Crystal & Case & Theory & Remark & Result \\
\hline
an O vacancy in amorphous InGaZnO4 of low density (4.75 g/cm³) & 168-atom sample no. 5 & DD-PBE0 + transition-state theory with r2SCAN prefactors & a learned potential made the glass; not checked against measurements; corrected for the glass's own relaxation & log10 of the diffusivity's Arrhenius prefactor in cm²/s (charge +2, 100 to 400 °C) -1.4 \\
a shorted capacitor of polar (Pca21) Hf0.5Zr0.5O2 (001) between Ti-ended TiN(111) electrodes & 8 cation planes thick, ordered alloy, rock-salt TiN strained to fit the film, abrupt single-domain model, polarization counted from cubic fluorite, with 1/2 O removed and 1/2 N added for each outermost cation at its top interface, polarized toward the top interface, at the interface that the polarization points away from & r2SCAN+rVV10 & not checked against measurements; the film became distorted at an interface & areal density of contacts from the film's O to the electrode's Ti 22.7 per nm²; shortest length of contacts from the film's O to the electrode's Ti 2.08 Å; mean length of contacts from the film's O to the electrode's Ti 2.16 Å; areal density of contacts from the film's Zr to the electrode's Ti 13.9 per nm²; shortest length of contacts from the film's Zr to the electrode's Ti 2.89 Å; mean length of contacts from the film's Zr to the electrode's Ti 3.47 Å \\
gaseous LaEt3 & name: triethyllanthanum & G0W0@ωB97X-D3(BJ)//ωB97X-D3(BJ) & not checked against measurements & binding energy of occupied level 7 (counted from the highest, with levels of like energy grouped) 19.2 eV; binding energy of occupied level 8 (counted from the highest, with levels of like energy grouped) 22.9 eV; binding energy of occupied level 9 (counted from the highest, with levels of like energy grouped) 23.4 eV; binding energy of occupied level 10 (counted from the highest, with levels of like energy grouped) 24.8 eV \\
the reaction CH3CH(CH3)OH* → CH3CH(CH3)O* + H* on Rh(111) precovered with 2.5 Me-amd per nm² & 1.57 nm² cell, Me-amd: N,N'-dimethylacetamidinate & harmonic transition-state theory on rev-vdW-DF2 & this method missed its lab check on clean surfaces' barriers; any barrier to entering the layer is left out; may be too fast, as any rise to the separated fragments isn't counted & log10 of the reaction probability per collision from the gas (300 °C, if the layer doesn't block it) -2.2 \\
monoclinic ZrO$_{2}$(-111) ALD starting surface with 4.5 bridging hydroxyls (OH) per nm² & reaction O-Zr(C5H5)(NMe2)2* + O3 → O-Zr(C5H5)(NMe2)(NMeCH2-OOOH)* (oxidant's insertion; following O-H* + ZrCp(NMe2)3 → O-Zr(C5H5)(NMe2)2* + HNMe2; the grafted Zr is bonded to two O of the surface), 1.33 nm² cell & r2SCAN+rVV10 & an electron probably moves on adsorption; other bonds change too; the surface has already gained unpaired spins & zero-point correction to the activation barrier (from the adsorbed state) -0.12 eV \\
CF$_{2}$C(O)CC(CF$_{2}$)O* → CF$_{2}$C(O)CC(CF)O* + F* on η2-CuAl(001) (Al/Cu-terminated, axis convention b < c < a) & - & r2SCAN+rVV10//rev-vdW-DF2 & the same calculation in rev-vdW-DF2 missed its lab check; the saddle has no imaginary mode on a rigid slab & activation barrier from the adsorbed reactant 0.31 eV \\
C on Si's site near the interface of nitrided SiO2 on 4H-SiC(11-20) & 2.3 Å into the 4H-SiC from interface 1, at a site bonded to 3 C + 1 N & r²SCAN & one site in one model; shallow levels aren't counted & stable charge across the gap of 4H-SiC 0.00 e \\
CdF2(111) & reaction Cd* + 2 F* + TMEDA(g) → Cd vacancy + CdF2(TMEDA)(g) (TMEDA = tetramethylethylenediamine) at a top Cd atom (originally bonded to 7 F), 1.50 nm² cell & rev-vdW-DF2//r2SCAN+rVV10 & not checked against measurements & overall reaction energy per atom removed 2.36 eV \\
HCOO on Ru(10-15) precovered with C10H14 (p-cymene) at 0.6 per nm² & 1.69 nm² cell, cymene: p-cymene & rev-vdW-DF2 & this method missed its lab check on clean surfaces; the search may have missed a lower arrangement of the layer & formation energy (against H2O(g), CH4(g) and H2(g)) 0.09 eV \\
reaction star-C4* → CCC* + C* on Al/Co-terminated CoAl(110) & star-C4: three bare carbon atoms around a fourth & harmonic transition-state theory on r2SCAN+rVV10//rev-vdW-DF2 & the same calculation in rev-vdW-DF2 missed its lab check on barriers; the energy of spin polarization is rev-vdW-DF2's; the program warned about an electronic state; the slab's lower magnetic state isn't used & log10 of the backward rate constant in s⁻¹ (300 °C, per site at unit coverages) -5.6 \\
a single Rh adatom on Nb(110) & - & r2SCAN+rVV10 & this method missed its lab check on metal adatoms & adsorption energy from the free atom (negative if bound) -6.162 eV \\
amorphous SiOₓ with x = 1.75 (modelled as Si40O70) & one He atom, at one cell's lowest site, centred 3.13 Å from the nearest atom of the undisturbed glass, closest contact He to O 3.12 Å & r2SCAN on r2SCAN+rVV10 geometries & not checked against measurements; the glass is a bond-switching model & solution energy (from the free gas, negative if bound) -0.01 eV \\
hydroxylated α-cristobalite SiO$_{2}$(101) (single silanols, 4.9 OH/nm²) & those unreacted O-H bonds that were held in place (1 per cell) around the step O-SiMe3* + BCl3 → O-BCl2* + SiMe3Cl (earlier: SiMe3(NMe2) binds at O-H and loses NMe2 as HNMe2), 1.6 nm² cell & finite-field PBEsol & not checked against measurements; each bond is taken as a local mode & summed infrared intensity of their stretches (before the step, field normal to the surface) 2 km/mol \\
thermally driven atomic layer deposition of NiSi$_{2}$ on NiSi$_{2}$(111) (Si termination) with a Ni(η5-C5H5)2 half-cycle followed by the SiH$_{3}$N(CH$_{3}$)$_{2}$ half-cycle & doses: 10 Pa for 2 s then 100 Pa for 10 s, with 5 s purges & a mean-field microkinetic model on rev-vdW-DF2 (worse than guessing on published processes) & this model missed its lab check; growth from the precursor alone may be false; the model has no sink for the precursor's carbon, so any that stays limits growth; self-limited growth, with solid C favoured & net Ni growth per cycle (300 °C) 3.8 atoms/nm²; net Si growth per cycle (300 °C) 7.5 atoms/nm² \\
amorphous indium gallium zinc oxide with an atomic ratio of In:Ga:Zn = 4:1:1 & O atom (bonded to 4 In at 2.08 to 2.39 Å), defect-free, quenched sample 6 & LAK on r2SCAN geometries & such values missed their lab check; a learned potential made the glass; the sign means little, as η is near 1 & quadrupole coupling C_Q of ¹⁷O -3.06 MHz \\
the reaction CH2* → CH* + H* on Si-terminated IrSi(011) (axes b < a < c) precovered with 7.6 Si per nm² & 1.57 nm² cell & harmonic transition-state theory on RPBE//rev-vdW-DF2 & - & log10 of the forward rate constant in s⁻¹ (200 °C) -1.0; log10 of the forward rate constant in s⁻¹ (300 °C) 1.5; log10 of the forward rate constant in s⁻¹ (400 °C) 3.2; log10 of the backward rate constant in s⁻¹ (300 °C, per site at unit coverages) -2.2 \\
β-Ga$_{2}$O$_{3}$(010), hydroxylated, terminal OH 5.8 nm⁻², bridging OH 5.8 nm⁻² & reaction O-GaMe2* + OH → O-GaMe(OH)* + Me (ligand's substitution by a radical; following O-H* + GaMe3 → O-GaMe2* + CH4; the grafted Ga is bonded to one O and one OH of the surface), 1.37 nm² cell & RPBE//r2SCAN+rVV10 & not checked against measurements; an electron probably moves on adsorption; the surface has already gained unpaired spins & adsorption energy before reaction (negative if bound) -1.21 eV \\
amorphous In-Ga-Zn oxide (In:Ga:Zn = 3:2:1) & Ga atom (bonded to 4 O; 3.13 Å from the defect) at an O vacancy holding one H (charge -1; as H on metal; the missing O was bonded to 1 In, 1 Ga and 1 Zn; nearest metals In at 1.7 Å, Ga at 1.8 Å, Ga at 2.7 Å, Ga at 3.1 Å and In at 3.7 Å) & r²SCAN & such values missed their lab check; a learned potential made the glass; metals trap two of the electrons, and in HSE06 such forms are almost never as stable as charge +1; includes a lasting rearrangement of the glass & quadrupole coupling C_Q of ⁷¹Ga 18.9 MHz; field-gradient asymmetry η 0.39 \\
β-silicon carbide & complex of C on the Si site and N on the C site (CSi–NC), in its lowest form at each charge & DD-r2SCAN & not checked against measurements & relaxation volume (charge +1, Fermi level at the valence band top) -8.9 Å³; relaxation volume (charge +1, Fermi level at the conduction band bottom) -9.2 Å³; slope of the formation energy with tensile biaxial strain in the (001) plane (charge +1, Fermi level at the valence band top) 175 meV/%; slope of the formation energy with tensile strain under uniaxial stress along [110] (charge +1, Fermi level at the valence band top, minimum over orientations) 17 meV/%; slope of the formation energy with tensile strain under uniaxial stress along [110] (charge +1, Fermi level at the valence band top, maximum over orientations) 169 meV/% \\
diamond(100)-(2×1), with one H on each dimer atom, after replacing 11.9 H per nm² by F & removal of one surface atom as CF(g), 1.01 nm² cell & HSE06//r2SCAN+rVV10 & not checked against measurements; an upper bound & removal energy (at the easiest site found, with any ligands taken from the surface) 9.02 eV \\
elementary step Ir(CH$_{2}$CHCH$_{2}$)$_{3}$* + O* ⟶ Ir(CH$_{2}$CHCH$_{2}$)$_{2}$(CH$_{2}$CHCH)* + OH* on O-precovered Ir(211) at 7.7 O per nm² & 1.82 nm² cell & r2SCAN+rVV10//rev-vdW-DF2 & the same calculation in rev-vdW-DF2 missed its lab check on clean surfaces' barriers; a lower path, on which other bonds change too, may exist & activation barrier from the separately adsorbed reactants 0.70 eV \\
reaction Cu(hfac)(vtms)(g) + 1/2 H2(g) → Cu(s) + Hhfac(g) + vtms(g) & Hhfac: hexafluoroacetylacetone (enol), hfac: hexafluoroacetylacetonate, vtms: vinyltrimethylsilane, SiC5H12 & r2SCAN+rVV10//rev-vdW-DF2 & this method missed its lab check, putting depositions too far uphill & electronic reaction energy 0.00 eV; reaction free energy with each gas at 1 bar (200 °C) -0.51 eV; reaction free energy with each gas at 1 bar (300 °C) -0.62 eV; reaction free energy with each gas at 1 bar (400 °C) -0.73 eV \\
amorphous Ga-Zn oxide (Ga:Zn = 2:1) & O atom (neighbours Ga at 1.87 Å (which has 4 O), Ga at 1.89 Å (4 O), Ga at 1.92 Å (5 O)), defect-free, quenched sample 6, 1 eV broadening, energy scale calibrated to ZnO's measured peak & r2SCAN with a full core hole & not checked against measurements; a learned potential made the glass & peak cross-section of the O K-edge absorption (1st of 2 peaks) 1.25 Mb; peak cross-section of the O K-edge absorption (2nd of 2 peaks) 0.76 Mb \\
I transfer from adsorbed SiH$_{2}$I$_{2}$ to the surface, leaving adsorbed SiH$_{2}$I, on Si-terminated C54-TiSi$_{2}$(111) already bearing 1.7 C$_{6}$H$_{6}$ per square nanometer & 1.82 nm² cell & rev-vdW-DF2 & this method missed its lab check on clean surfaces' barriers; the saddle has no imaginary mode on a rigid slab; the clean surface was searched harder than the layer; the clean surface's value is doubtful; the clean surface's cell may differ in width & energy of the transition state less that on the clean surface, both relative to the gas -1.05 eV \\
a single Ni adatom on Co(0001) under 1.5% of biaxial tension & - & transition-state theory on RPBE & not checked against measurements; only a scale, as the barrier is under 3 kT & rate per path of hopping in the easiest direction (400 °C) 2e+11 s⁻¹ \\
palladium interstitial in amorphous Pd$_{80}$Si$_{20}$ & relaxed from the largest voids, mean over sites & r²SCAN & a learned potential made the glass & Bader charge of Pd (at the easiest hop's saddle) -0.38 e; Bader volume of Pd (at the easiest hop's saddle) 16.1 Å³; magnetic moment of Pd (at the easiest hop's saddle) 0 μB; distance from Pd to its nearest atom (at the easiest hop's saddle) 2.30 Å \\
aqueous cleavage of the Ge-Ge bond of GeH(OH)$_{2}$-GeH$_{3}$ (a cluster model of germanium) by F⁻ with NH$_{4}$⁺ & 3 further explicit waters, etchant at 1 mol/L, its parts already together, direct path with no adduct & r2SCAN-D4/SMD//B3LYP-D4 & this method missed its lab check & Gibbs energy of the reactant complex relative to the separated reactants (25 °C) 14.3 kJ/mol; Gibbs energy of the first transition state relative to the separated reactants (Ge-F forms and Ge-Ge breaks, 25 °C) 112.8 kJ/mol; Gibbs energy of the intermediate relative to the separated reactants (with the bond broken and a new group on the center, 25 °C) 102.6 kJ/mol; Gibbs energy of the second transition state relative to the separated reactants (H transfer, 25 °C) 106.4 kJ/mol; Gibbs energy of the product complex relative to the separated reactants (25 °C) 17.8 kJ/mol \\
clean Mo(110) surface & gain peak (mostly the C-H stretch of CH3 bonded to Mo and Si) in the infrared difference spectrum (after less before, reacting groups only, field normal to the surface, 20 cm-1 line width) of the step SiMe3(NMe2) → SiMe3* + NMe2*, 1.1 nm² cell & r2SCAN+rVV10 & such values missed their lab check in r2SCAN+rVV10; the product may have lower forms & harmonic wavenumber 3020 cm-1 \\
product complex in the MoO(SiCl$_{3}$)F$_{3}$ + HF silylation channel of the gas-phase MoOF$_{4}$ + SiHCl$_{3}$ reaction & singlet & r2SCAN-D4//ωB97X-D3(BJ) & not checked against measurements & enthalpy at 298 K relative to the separated reactants 80.3 kJ/mol \\
hydroxylated (001) face of monoclinic-phase HfO$_{2}$ bearing 7.6 bridging OH groups per square nanometer & Cl atom (in Cl2Hf; bonded to Hf, and to Hf of the surface; accepting an H bond from O) of the adsorbed product of the step O-H* + O-HfCl3* → (O)2HfCl2* + HCl (earlier: HfCl4 binds at O-H and loses Cl as HCl), coverage 0.95 per nm² & PBEsol ΔSCF on r2SCAN+rVV10 geometries & its lab check passed, but had no case like this; the product may have lower forms & core-level Cl 2p3/2 binding energy (from the vacuum level of the adsorbate-free surface, calibrated to one measured line) 204.06 eV \\
post-reaction complex for the gas-phase ligand metathesis GeCl$_{4}$ + In(CH$_{3}$)$_{3}$ → GeCl$_{3}$CH$_{3}$ + In(CH$_{3}$)$_{2}$Cl & singlet & ωB97X-D3(BJ) & - & In-Cl distance (bond that the reaction forms) 2.40 Å; In-Cl Mayer bond order (bond that the reaction forms) 0.80 \\
the reaction Hf(N(CH3)2)3Cp(NH)* + H* → Hf(N(CH3)2)2Cp(NH)* + HN(CH3)2* on Hf/N-terminated HfN(100) & - & harmonic transition-state theory on RPBE//rev-vdW-DF2 & a much lower path may exist; only an estimate, as no saddle converged & log10 of the forward rate constant in s⁻¹ (200 °C, per site at unit coverages) -7.7; log10 of the forward rate constant in s⁻¹ (300 °C, per site at unit coverages) -4.1; log10 of the forward rate constant in s⁻¹ (400 °C, per site at unit coverages) -1.6; log10 of the backward rate constant in s⁻¹ (300 °C, per site at unit coverages) -4.8 \\